amorphous InGaZnO4 of low density (5.53 g/cm³), In atom (bonded to 5 O; 3.98 Å from the defect) at an O vacancy (charge 0; the missing O was bonded to 1 In, 1 Ga and 1 Zn; nearest metals Zn at 1.4 Å, Ga at 1.7 Å, In at 1.9 Å, Zn at 2.8 Å and Zn at 3.4 Å) / LAK on r2SCAN geometries (remark: such values missed their lab check, which had only other elements; a learned potential made the glass) / ¹¹⁵In quadrupole coupling C_Q (eQV_zz/h) -251 MHz
In-Ga-Zn oxide (amorphous, 2:1:2 metal atomic ratio), In atom (bonded to 5 O; to 6 O without the defect; 2.37 Å from the defect) at an O vacancy holding one H (charge +1; as H on metal; the missing O was bonded to 3 In and 1 Ga; nearest metals Ga at 1.8 Å, In at 2.4 Å, In at 2.5 Å, In at 2.5 Å and Ga at 3.6 Å) / DFT (r2SCAN) (remark: such values missed their lab check, which had only other elements; a learned potential made the glass) / ¹¹⁵In quadrupole coupling C_Q (eQV_zz/h) 115 MHz / η_Q 0.77
amorphous In-Zn-O with In:Zn = 2:1, In atom (bonded to 6 O; 3.80 Å from the defect) at an O vacancy holding one H (charge +1; as H on metal; the missing O was bonded to 3 In; nearest metals In at 2.0 Å, In at 2.1 Å, In at 2.8 Å, In at 3.3 Å and In at 3.7 Å) / DFT (r2SCAN) (remark: such values missed their lab check, which had only other elements; a learned potential made the glass) / ¹¹⁵In quadrupole coupling C_Q (eQV_zz/h) -291 MHz / η_Q 0.51
In-Ga-Zn oxide (amorphous, 4:1:1 metal atomic ratio), In atom (bonded to 5 O at 2.06 to 2.22 Å), defect-free, quenched sample 3 / LAK on r2SCAN geometries (remark: such values missed their lab check, which had only other elements; a learned potential made the glass) / ¹¹⁵In quadrupole coupling C_Q (eQV_zz/h) -156 MHz
In-Ga-Zn oxide (amorphous, 1:1:4 metal atomic ratio), In atom (with a share of the trapped electrons; neighbours O at 2.08, 2.12, 2.17 and 2.17 Å; nearest metal Ga at 2.77 Å; 2.55 Å from the defect) at an O vacancy holding one H (charge -1; as H on metal; the missing O was bonded to 1 In and 2 Zn; nearest metals Zn at 1.9 Å, Zn at 1.9 Å, In at 2.5 Å, Zn at 3.0 Å and Ga at 3.1 Å) / HSE06 on r2SCAN geometries (remark: such values missed their lab check, which had only other elements; a learned potential made the glass; metals trap two of the electrons, and in HSE06 such forms are almost never as stable as charge +1; includes a lasting rearrangement of the glass) / ¹¹⁵In quadrupole coupling C_Q (eQV_zz/h) 171 MHz / η_Q 0.10
glassy In2O3, In atom (bonded to 5 O at 2.08 to 2.23 Å) (the lower in coupling of 2 such), defect-free, quenched sample 2 / DFT (r2SCAN) (remark: such values missed their lab check, which had only other elements; a learned potential made the glass) / ¹¹⁵In quadrupole coupling C_Q (eQV_zz/h) -206 MHz / η_Q 0.81
In-Ga-Zn oxide (amorphous, 2:2:1 metal atomic ratio), In atom (bonded to 6 O at 2.07 to 2.25 Å), defect-free, quenched sample 7 / DFT (r2SCAN) (remark: such values missed their lab check, which had only other elements; a learned potential made the glass) / ¹¹⁵In quadrupole coupling C_Q (eQV_zz/h) -142 MHz / η_Q 0.47
amorphous In-Zn-O with In:Zn = 1:2, In atom (bonded to 6 O; 3.83 Å from the defect) at an O vacancy holding one H (charge -1; as H on metal; the missing O was bonded to 1 In and 2 Zn; nearest metals Zn at 1.8 Å, Zn at 2.0 Å, In at 2.2 Å, In at 3.2 Å and Zn at 3.3 Å) / HSE06 on r2SCAN geometries (remark: such values missed their lab check, which had only other elements; a learned potential made the glass; it may ionize in a larger cell; metals trap two of the electrons, and in HSE06 such forms are almost never as stable as charge +1) / ¹¹⁵In quadrupole coupling C_Q (eQV_zz/h) 134 MHz
In-Ga-Zn oxide (amorphous, 3:1:1 metal atomic ratio), In atom (bonded to 6 O at 2.09 to 2.41 Å), defect-free, quenched sample 2 / r2SCAN with semicore states (remark: such values missed their lab check, which had only other elements; a learned potential made the glass; the sign means little, as η is near 1) / ¹¹⁵In quadrupole coupling C_Q (eQV_zz/h) 194 MHz
amorphous In-Ga oxide (In:Ga = 1:1), In atom (bonded to 6 O; 3.61 Å from the defect) at interstitial H (charge -1; as H on metal; nearest metals In at 1.9 Å, In at 2.3 Å, In at 2.7 Å, In at 3.2 Å and Ga at 3.4 Å) / HSE06 on r2SCAN geometries (remark: such values missed their lab check, which had only other elements; a learned potential made the glass; usually not the lowest form at this charge) / ¹¹⁵In quadrupole coupling C_Q (eQV_zz/h) 175 MHz
amorphous In-Ga-Zn oxide (In:Ga:Zn = 10:1:1), In atom (bonded to 5 O; 3.47 Å from the defect) (the lower in coupling of 2 such) at interstitial H (charge -1; as a hydroxyl; nearest metals Zn at 2.5 Å, In at 2.6 Å, In at 2.6 Å, In at 3.0 Å and In at 3.3 Å) / HSE06 on r2SCAN geometries (remark: such values missed their lab check, which had only other elements; a learned potential made the glass; it may ionize in a larger cell; metals trap two of the electrons, and in HSE06 such forms are almost never as stable as charge +1; the sign means little, as η is near 1) / ¹¹⁵In quadrupole coupling C_Q (eQV_zz/h) -255 MHz
amorphous In-Ga-Zn oxide (In:Ga:Zn = 3:1:2), In atom (bonded to 5 O at 2.10 to 2.20 Å), defect-free, quenched sample 4 / HSE06 on r2SCAN geometries (remark: such values missed their lab check, which had only other elements; a learned potential made the glass; the sign means little, as η is near 1) / ¹¹⁵In quadrupole coupling C_Q (eQV_zz/h) -157 MHz
amorphous In-Ga-Zn oxide (In:Ga:Zn = 4:2:3), In atom (bonded to 5 O; 2.52 Å from the defect) at an O vacancy holding two H (charge +2; as one H on metal and a hydroxyl; the missing O was bonded to 1 In, 1 Ga and 2 Zn; nearest metals Ga at 1.8 Å, Zn at 2.1 Å, In at 2.5 Å, Zn at 2.9 Å and Zn at 3.5 Å) / HSE06 on r2SCAN geometries (remark: such values missed their lab check, which had only other elements; a learned potential made the glass) / ¹¹⁵In quadrupole coupling C_Q (eQV_zz/h) 246 MHz
amorphous In-Ga-Zn oxide (In:Ga:Zn = 2:1:1), In atom (bonded to 6 O; 3.89 Å from the defect) at an O vacancy (charge 0; the missing O was bonded to 2 In and 1 Ga; nearest metals Ga at 1.6 Å, In at 1.7 Å, In at 2.2 Å, Zn at 3.8 Å and In at 3.9 Å) / HSE06 on r2SCAN geometries (remark: such values missed their lab check, which had only other elements; a learned potential made the glass) / ¹¹⁵In quadrupole coupling C_Q (eQV_zz/h) 170 MHz
In-Ga-Zn oxide (amorphous, 1:1:2 metal atomic ratio), In atom (neighbours O at 2.09, 2.10, 2.12, 2.18 and 2.21 Å; nearest metal Zn at 3.20 Å; 3.52 Å from the defect) at an O vacancy (charge +2; the missing O was bonded to 1 In, 1 Ga and 2 Zn; nearest metals Zn at 2.4 Å, Zn at 2.4 Å, Ga at 2.6 Å, Zn at 3.3 Å and Ga at 3.4 Å) / LAK on r2SCAN geometries (remark: such values missed their lab check, which had only other elements; a learned potential made the glass; includes a lasting rearrangement of the glass) / ¹¹⁵In quadrupole coupling C_Q (eQV_zz/h) 174 MHz / η_Q 0.45
amorphous In-Ga-O with In:Ga = 3:1, In atom (neighbours O at 2.04, 2.13, 2.13, 2.16 and 2.20 Å; nearest metal Ga at 3.20 Å; 3.71 Å from the defect) at interstitial H (charge +1; as a hydroxyl; nearest metals In at 2.6 Å, In at 2.7 Å, In at 2.8 Å, Ga at 2.9 Å and In at 3.5 Å) / DFT (r2SCAN) (remark: such values missed their lab check, which had only other elements; a learned potential made the glass) / ¹¹⁵In quadrupole coupling C_Q (eQV_zz/h) 55 MHz / η_Q 0.70
amorphous In-Zn oxide (In:Zn = 1:1), In atom (bonded to 5 O; to 6 O without the defect; 2.58 Å from the defect) at interstitial H (charge -1; as a hydroxyl; nearest metals In at 2.6 Å, Zn at 2.6 Å, In at 2.6 Å, Zn at 2.7 Å and In at 2.9 Å) / HSE06 on r2SCAN geometries (remark: such values missed their lab check, which had only other elements; a learned potential made the glass; it may ionize in a larger cell; metals trap two of the electrons, and in HSE06 such forms are almost never as stable as charge +1) / ¹¹⁵In quadrupole coupling C_Q (eQV_zz/h) -163 MHz